Calculations on the aqueous species TeOF3(OH)2⁻ (octahedral, S = 0) with ωB97M-V/SMD//B3LYP-D4 with no outer waters yield an intrinsic atomic orbital charge on Te of 2.90 e, a mean intrinsic atomic orbital charge per F ligand of -0.63 e, a mean intrinsic atomic orbital charge per hydroxide ligand of -0.46 e, an intrinsic atomic orbital charge on the oxo ligand of -1.08 e and an intrinsic atomic orbital charge on the most positive H of 0.419 e.

Calculations on the aqueous species TeO2F3(OH)²⁻ (octahedral, S = 0) with ωB97M-V/SMD//B3LYP-D4 with no outer waters yield an intrinsic atomic orbital charge on Te of 2.83 e, a mean intrinsic atomic orbital charge per F ligand of -0.68 e, a mean intrinsic atomic orbital charge per oxo ligand of -1.13 e, an intrinsic atomic orbital charge on the hydroxide ligand of -0.54 e and an intrinsic atomic orbital charge on the most positive H of 0.402 e.

With ωB97M-V/SMD//B3LYP-D4 with no outer waters, we obtain for the aqueous species TeOF5⁻ (octahedral, S = 0) an intrinsic atomic orbital charge on Te of 3.00 e, a mean intrinsic atomic orbital charge per F ligand of -0.59 e and an intrinsic atomic orbital charge on the oxo ligand of -1.03 e.

Calculations on the aqueous species TeO(HO2)3(OH)2⁻ (octahedral, singlet, ligand bound by 3 O, protonated at O ×3; ligand, in any protonation state: peroxide) with ωB97M-V/SMD//B3LYP-D4 with no outer waters yield an intrinsic atomic orbital charge on Te of 2.68 e, a mean intrinsic atomic orbital charge per HO2 ligand of -0.54 e, a mean intrinsic atomic orbital charge per hydroxide ligand of -0.49 e, an intrinsic atomic orbital charge on the oxo ligand of -1.09 e and an intrinsic atomic orbital charge on the most positive H of 0.423 e.